compound, symmetry, theory, remark, formation energy per atom [eV/atom]
Ta2Mo2C3, C2/m, PET-OMat-S (machine-learned potential), -, -0.41
PSb₃Sn₂Zn₂, No. 5, WC, doubtful: it includes the strain energy of another functional's geometry, -0.05
ZrAg4, I4/m, MACE-MPA-0 (machine-learned potential), -, -0.02
Al₂In₂N₅Sc, No. 8, r2SCAN+SOC, -, -0.99
Ga6As3P2Sb, Cm, DFT-HSE06, -, -0.27
Ni₆Si₄Ti, No. 187, MACE-MPA-0 (machine-learned potential), -, -0.59
AuMg₄Pd₂Rh, No. 166, DFT-r2SCAN, -, -0.64
Ba₂In₆Sn, No. 164, DFT-r2SCAN, -, -0.47
CoFe₄, No. 69, DFT-PBEsol, -, 0.01
PtS₄Se₂Sn₂, No. 8, LAK, doubtful: it includes the strain energy of another functional's geometry, -0.44
BiCoLa₄Sb, No. 38, BEEF-vdW, -, -0.64
AlMgO₆SbZn, No. 146, DFT-PBEsol, -, -2.19
CuS₄Se₄Zr₄, No. 216, DFT-PBEsol, -, -1.37
Mg₂O₃Sr, No. 71, MACE-MPA-0 (machine-learned potential), -, -2.79
Co₅IrRh₂, No. 20, DFT-r2SCAN, -, 0.00
NaP₂S₆Sc, No. 43, DFT-r2SCAN, -, -1.05